ZnAl2TeSe3 (P1, #1)
functional: r²SCAN and r²SCAN+rVV10
high-frequency dielectric constant ε_∞: 6.14
ionic permittivity: 2.60
refractive index: 2.48
birefringence δ: 0.023
sub-gap reflectivity R: 0.181
electronic polarizability α_e: 26.9 Å³ per formula unit

ScHfWO6 (P42nm, #102)
functional: r²SCAN+U and HSE06
high-frequency dielectric constant ε_∞: 4.64
ionic permittivity: 29.9
refractive index: 2.16
birefringence δ: 0.076
sub-gap reflectivity R: 0.134
electronic polarizability α_e: 14.1 Å³ per formula unit

Sr3Ga2S6 (C2/c, #15)
functional: HSE06 hybrid DFT
high-frequency dielectric constant ε_∞: 4.55
refractive index: 2.13
birefringence δ: 0.071
sub-gap reflectivity R: 0.131
electronic polarizability α_e: 35.2 Å³ per formula unit

C10H8MnO6 (C2/c, #15)
functional: HSE06 hybrid DFT
high-frequency dielectric constant ε_∞: 2.78
refractive index: 1.67
birefringence δ: 0.274
sub-gap reflectivity R: 0.063
electronic polarizability α_e: 22.4 Å³ per formula unit